Simulation summary

Within r²SCAN + SOC, C₁₈H₁₇Cl₂NO₅ [P1, No. 1] is found to have a r2SCAN gap with the coupling of 1.63 eV. Within r²SCAN + SOC, CuZn2AlSe4 [I-42m] is found to have a r2SCAN gap with the coupling of 1.44 eV. zinc tetracyanoplatinate [P4₂/mcm, No. 132] was studied in r²SCAN + SOC, where its r2SCAN gap with the coupling equals 4.14 eV. BaAcGaS₄ [P2₁/m, No. 11] was studied in r²SCAN + SOC, where its r2SCAN gap with the coupling equals 2.22 eV. La₂Zr₂O₅S₂ [I4/mmm, No. 139] was studied in r²SCAN + SOC, where its r2SCAN gap with the coupling equals 2.60 eV. Within r²SCAN + SOC, Cs2InSn2Br7 [I4/mmm] is found to have a r2SCAN gap with the coupling of 0.95 eV. Cs2PdI2Br4 [I4/mmm] was studied in r²SCAN + SOC, where its r2SCAN gap with the coupling equals 0.44 eV. Within r²SCAN + SOC, Li₄Sn₃S₈ [R3̄m, No. 166] is found to have a r2SCAN gap with the coupling of 1.29 eV.